DFT results

compound	space group	system	theory	remark	result	experiment
crednerite (CuMnO2)	-	(31-1) face, CuMnO2 termination above CuMnO2	r2SCAN+U	-	depth of empty surface states below the conduction band minimum 0.37 eV; tensile surface stress τ averaged over in-plane directions -0.1 N/m	-
MgZr2	R-3m	(0001) surface, ending in half a plane of Mg over Zr	r2SCAN	-	tensile surface stress τ averaged over in-plane directions 1.1 N/m	-
ZrSiO4	I41/amd	(100) surface, ending in O over ZrSiO2, from the bulk band edges	HSE06	-	ionization energy 8.97 eV	-
monoclinic O3W	P2_1/c	-	r2SCAN	-	cohesive energy per atom with spin-orbit coupling (SOC) 6.33 eV atom⁻¹	cohesive energy 2439.8 kJ/mol (standard enthalpy of atomisation at 298 K)
O3SeSr	P2_1/m	point defect Y_Sr	HSE06	-	(1-/1+) defect level above the top of the valence band 3.73 eV; (1-/1+) defect level below the bottom of the conduction band 1.42 eV	-
(0001)-oriented Nb5Si3 surface	P6_3/mcm	a half layer of Nb termination above Nb3Si3	r2SCAN	-	change in distance of the outermost Nb atoms from the slab midplane on relaxation -0.11 Å	-
(10-11)-oriented O3RuSr surface	R-3c	a half layer of Ru termination above O	r2SCAN	-	surface formation energy 1.50 J/m2	-
HNSr	Pnma	point defect Si_N	r2SCAN with HSE06 band edges	further charges may be stable	300 K emission peak width (FWHM) for capture of a VBM hole by the -1 charge state 0.48 eV	-
(01-12)-oriented 21R-CSi surface	R3m	Si termination above C, Si, C and Si and, on the other side, C termination above Si and C	r2SCAN	-	average surface formation energy 3.56 J/m2; mean tensile surface stress averaged over in-plane directions -0.6 N/m	CSi (hexagonal, P63mc): mean surface energy 3 J/m²
ZnSnAs1.5P0.5	I-42d	random alloy	r2SCAN+rVV10	-	average zinc–arsenic nearest-neighbour (NN) separation 2.45 Å; average zinc–phosphorus nearest-neighbour (NN) separation 2.37 Å; average tin–arsenic nearest-neighbour (NN) separation 2.61 Å; average tin–phosphorus nearest-neighbour (NN) separation 2.54 Å	-
SrOsO3	Pnma	(001) surface, ending in 2 O over O	r2SCAN	-	work function 4.87 eV	-
Ti2GeSi3	C2221	neutral Si vacancy, site 4b at 0 0.09 0.25, Si-rich	r2SCAN	-	formation energy before geometry optimization 2.34 eV; total magnetic moment change ΔM 0.0 μB	-